Computed values

Task: estimate the r²SCAN result for Be on B's site in h-BN (P63/mmc) (at the measured lattice, charge -1) (remark: such values missed their lab check, which had only other elements).
Answer: initial-state B 1s core-level binding-energy shift relative to the perfect crystal, averaged over 6 atoms 2.5 Å from the defect center -1.42 eV and B 1s binding energy shift relative to defect-free bulk in the initial-state approximation (single atom 3.6 Å from the defect centre) -0.51 eV